Calculated properties

Formula	Symmetry	Theory	Result
AlSi2As	P3m1	r2SCAN, quasi-harmonic to first order	average linear CTE at 300 K (r2SCAN) 3.6 ×10⁻⁶ K⁻¹; r²SCAN mean coefficient of linear thermal expansion (CLTE) between 300 and 1000 K 4.5 ×10⁻⁶ K⁻¹; r2SCAN-calculated mean Grüneisen constant at 300 K 0.56; isochoric temperature derivative of pressure at 300 K from r2SCAN 0.90 MPa/K
RhBO3	P6322	r2SCAN, quasi-harmonic to first order	average linear CTE at 300 K (r2SCAN) 4.5 ×10⁻⁶ K⁻¹; r²SCAN mean coefficient of linear thermal expansion (CLTE) between 300 and 1000 K 6.0 ×10⁻⁶ K⁻¹; r2SCAN-calculated mean Grüneisen constant at 300 K 1.07; isochoric temperature derivative of pressure at 300 K from r2SCAN 2.86 MPa/K
ordered CsHg0.5Cd0.5F3	Fm-3m	r2SCAN, quasi-harmonic to first order	average linear CTE at 300 K (r2SCAN) 13.2 ×10⁻⁶ K⁻¹; r²SCAN mean coefficient of linear thermal expansion (CLTE) between 300 and 1000 K 14.2 ×10⁻⁶ K⁻¹; r2SCAN-calculated mean Grüneisen constant at 300 K 1.16; isochoric temperature derivative of pressure at 300 K from r2SCAN 2.41 MPa/K
cobalt dioxide	Pbcn	r2SCAN, quasi-harmonic to first order	average linear CTE at 300 K (r2SCAN) 6.0 ×10⁻⁶ K⁻¹; r²SCAN mean coefficient of linear thermal expansion (CLTE) between 300 and 1000 K 8.1 ×10⁻⁶ K⁻¹; r2SCAN-calculated mean Grüneisen constant at 300 K 1.34; isochoric temperature derivative of pressure at 300 K from r2SCAN 4.45 MPa/K
Al3Sc9O2	P-3m1	r2SCAN, quasi-harmonic to first order	average linear CTE at 300 K (r2SCAN) 10.5 ×10⁻⁶ K⁻¹; r²SCAN mean coefficient of linear thermal expansion (CLTE) between 300 and 1000 K 11.6 ×10⁻⁶ K⁻¹; r2SCAN-calculated mean Grüneisen constant at 300 K 1.37; isochoric temperature derivative of pressure at 300 K from r2SCAN 2.82 MPa/K
D019 Ir3W	-	r2SCAN, quasi-harmonic to first order	average linear CTE at 300 K (r2SCAN) 5.7 ×10⁻⁶ K⁻¹; r²SCAN mean coefficient of linear thermal expansion (CLTE) between 300 and 1000 K 6.0 ×10⁻⁶ K⁻¹; r2SCAN-calculated mean Grüneisen constant at 300 K 2.32; isochoric temperature derivative of pressure at 300 K from r2SCAN 6.43 MPa/K
HfPt2O6	P42/mnm	r2SCAN, quasi-harmonic to first order	average linear CTE at 300 K (r2SCAN) 2.2 ×10⁻⁶ K⁻¹; r²SCAN mean coefficient of linear thermal expansion (CLTE) between 300 and 1000 K 3.5 ×10⁻⁶ K⁻¹; r2SCAN-calculated mean Grüneisen constant at 300 K 0.61; isochoric temperature derivative of pressure at 300 K from r2SCAN 1.60 MPa/K
Au3Sc3Sb4	I-43d	r2SCAN, quasi-harmonic to first order	average linear CTE at 300 K (r2SCAN) 14.9 ×10⁻⁶ K⁻¹; r²SCAN mean coefficient of linear thermal expansion (CLTE) between 300 and 1000 K 15.2 ×10⁻⁶ K⁻¹; r2SCAN-calculated mean Grüneisen constant at 300 K 2.23; isochoric temperature derivative of pressure at 300 K from r2SCAN 3.98 MPa/K
NbAlO3	Pmn21	r2SCAN, quasi-harmonic to first order	average linear CTE at 300 K (r2SCAN) 2.0 ×10⁻⁶ K⁻¹; r²SCAN mean coefficient of linear thermal expansion (CLTE) between 300 and 1000 K 3.5 ×10⁻⁶ K⁻¹; r2SCAN-calculated mean Grüneisen constant at 300 K 0.31; isochoric temperature derivative of pressure at 300 K from r2SCAN 0.81 MPa/K
Ga2BeO4	I-42d	r2SCAN, quasi-harmonic to first order	average linear CTE at 300 K (r2SCAN) 3.0 ×10⁻⁶ K⁻¹; r²SCAN mean coefficient of linear thermal expansion (CLTE) between 300 and 1000 K 4.9 ×10⁻⁶ K⁻¹; r2SCAN-calculated mean Grüneisen constant at 300 K 0.47; isochoric temperature derivative of pressure at 300 K from r2SCAN 1.30 MPa/K; r2SCAN lattice thermal expansion coefficient (1/a)(da/dT) at 300 K 2.8 ×10⁻⁶ K⁻¹; axial thermal expansivity along b at T = 300 K from r²SCAN 2.8 ×10⁻⁶ K⁻¹
Os12GeSi11	P3	r2SCAN, quasi-harmonic to first order	average linear CTE at 300 K (r2SCAN) 4.3 ×10⁻⁶ K⁻¹; r²SCAN mean coefficient of linear thermal expansion (CLTE) between 300 and 1000 K 4.7 ×10⁻⁶ K⁻¹; r2SCAN-calculated mean Grüneisen constant at 300 K 1.07; isochoric temperature derivative of pressure at 300 K from r2SCAN 2.83 MPa/K
Ga7Fe16Sc6Ge	Fm-3m	r2SCAN, quasi-harmonic to first order	average linear CTE at 300 K (r2SCAN) 8.7 ×10⁻⁶ K⁻¹; r²SCAN mean coefficient of linear thermal expansion (CLTE) between 300 and 1000 K 9.1 ×10⁻⁶ K⁻¹; r2SCAN-calculated mean Grüneisen constant at 300 K 1.07; isochoric temperature derivative of pressure at 300 K from r2SCAN 2.85 MPa/K
Ga2ZnLi4	Cmcm	r2SCAN, quasi-harmonic to first order	average linear CTE at 300 K (r2SCAN) 29.6 ×10⁻⁶ K⁻¹; r2SCAN-calculated mean Grüneisen constant at 300 K 1.39; isochoric temperature derivative of pressure at 300 K from r2SCAN 3.46 MPa/K
Al5Sc3O12	Ia-3d	r2SCAN, quasi-harmonic to first order	average linear CTE at 300 K (r2SCAN) 8.3 ×10⁻⁶ K⁻¹; r²SCAN mean coefficient of linear thermal expansion (CLTE) between 300 and 1000 K 10.0 ×10⁻⁶ K⁻¹; r2SCAN-calculated mean Grüneisen constant at 300 K 1.66; isochoric temperature derivative of pressure at 300 K from r2SCAN 4.71 MPa/K
YIn2	I41/amd	r2SCAN, quasi-harmonic to first order	average linear CTE at 300 K (r2SCAN) 16.4 ×10⁻⁶ K⁻¹; r²SCAN mean coefficient of linear thermal expansion (CLTE) between 300 and 1000 K 16.8 ×10⁻⁶ K⁻¹; r2SCAN-calculated mean Grüneisen constant at 300 K 1.79; isochoric temperature derivative of pressure at 300 K from r2SCAN 2.88 MPa/K
YCoC	P42/mmc	r2SCAN, quasi-harmonic to first order	average linear CTE at 300 K (r2SCAN) 5.4 ×10⁻⁶ K⁻¹; r²SCAN mean coefficient of linear thermal expansion (CLTE) between 300 and 1000 K 6.6 ×10⁻⁶ K⁻¹; r2SCAN-calculated mean Grüneisen constant at 300 K 0.97; isochoric temperature derivative of pressure at 300 K from r2SCAN 2.13 MPa/K
MoAlO4	C2/m	r2SCAN, quasi-harmonic to first order	average linear CTE at 300 K (r2SCAN) 4.4 ×10⁻⁶ K⁻¹; r²SCAN mean coefficient of linear thermal expansion (CLTE) between 300 and 1000 K 6.0 ×10⁻⁶ K⁻¹; r2SCAN-calculated mean Grüneisen constant at 300 K 1.14; isochoric temperature derivative of pressure at 300 K from r2SCAN 3.29 MPa/K
PdHgCs2F6	Fm-3m	r2SCAN, quasi-harmonic to first order	average linear CTE at 300 K (r2SCAN) 14.6 ×10⁻⁶ K⁻¹; r²SCAN mean coefficient of linear thermal expansion (CLTE) between 300 and 1000 K 15.6 ×10⁻⁶ K⁻¹; r2SCAN-calculated mean Grüneisen constant at 300 K 1.31; isochoric temperature derivative of pressure at 300 K from r2SCAN 2.81 MPa/K
Li4Nd3Ge4	Immm	r2SCAN, quasi-harmonic to first order	average linear CTE at 300 K (r2SCAN) 14.5 ×10⁻⁶ K⁻¹; r²SCAN mean coefficient of linear thermal expansion (CLTE) between 300 and 1000 K 15.5 ×10⁻⁶ K⁻¹; r2SCAN-calculated mean Grüneisen constant at 300 K 1.39; isochoric temperature derivative of pressure at 300 K from r2SCAN 2.56 MPa/K
Ir6La4O19	I23	r2SCAN, quasi-harmonic to first order	average linear CTE at 300 K (r2SCAN) 7.9 ×10⁻⁶ K⁻¹; r²SCAN mean coefficient of linear thermal expansion (CLTE) between 300 and 1000 K 8.7 ×10⁻⁶ K⁻¹; r2SCAN-calculated mean Grüneisen constant at 300 K 1.24; isochoric temperature derivative of pressure at 300 K from r2SCAN 3.12 MPa/K
terbium metaborate	Pbcn	r2SCAN, quasi-harmonic to first order	average linear CTE at 300 K (r2SCAN) 5.8 ×10⁻⁶ K⁻¹; r²SCAN mean coefficient of linear thermal expansion (CLTE) between 300 and 1000 K 7.3 ×10⁻⁶ K⁻¹; r2SCAN-calculated mean Grüneisen constant at 300 K 0.92; isochoric temperature derivative of pressure at 300 K from r2SCAN 2.19 MPa/K; r2SCAN lattice thermal expansion coefficient (1/a)(da/dT) at 300 K 1.2 ×10⁻⁶ K⁻¹; axial thermal expansivity along b at T = 300 K from r²SCAN 11.6 ×10⁻⁶ K⁻¹
Cu3As	Pmmn	r2SCAN, quasi-harmonic to first order	average linear CTE at 300 K (r2SCAN) 23.6 ×10⁻⁶ K⁻¹; r2SCAN-calculated mean Grüneisen constant at 300 K 2.86; isochoric temperature derivative of pressure at 300 K from r2SCAN 8.93 MPa/K
LiMgMn2GeAs	P4mm	r2SCAN, quasi-harmonic to first order	average linear CTE at 300 K (r2SCAN) 18.8 ×10⁻⁶ K⁻¹; r2SCAN-calculated mean Grüneisen constant at 300 K 1.40; isochoric temperature derivative of pressure at 300 K from r2SCAN 3.10 MPa/K
GaFe7	Im-3m	r2SCAN, quasi-harmonic to first order	average linear CTE at 300 K (r2SCAN) 11.8 ×10⁻⁶ K⁻¹; r²SCAN mean coefficient of linear thermal expansion (CLTE) between 300 and 1000 K 12.7 ×10⁻⁶ K⁻¹; r2SCAN-calculated mean Grüneisen constant at 300 K 1.86; isochoric temperature derivative of pressure at 300 K from r2SCAN 5.92 MPa/K